First-principles data

Within r²SCAN+rVV10, Mg3As2Cl12 (space group P3) is found to have a cell volume per atom of 26 A^3/atom.
Within PBE, TlCsF$_{4}$ (space group P4/mmm) is found to have a cell volume per atom of 23 A^3/atom.
Within r2SCAN, Na4Si2As2O3 (space group R32) is found to have a cell volume per atom of 18 A^3/atom.
Within r2SCAN, LaPt4Cd (space group F-43m) is found to have a cell volume per atom of 19 A^3/atom.
Si3B3O9(BO3) (space group P1) was studied in PBE, where its cell volume per atom equals 28 A^3/atom.
perovskite CuNdO$_{3}$ (space group Pnma) was studied in r2SCAN, where its cell volume per atom equals 11 A^3/atom.
He$_{2}$MnMoF$_{6}$ (space group Fm$\bar{3}$m) was studied in r2SCAN, where its cell volume per atom equals 13 A^3/atom.
Within r²SCAN+rVV10, Ag$_{3}$I$_{5}$ (space group R$\bar{3}$m) is found to have a cell volume per atom of 33 A^3/atom.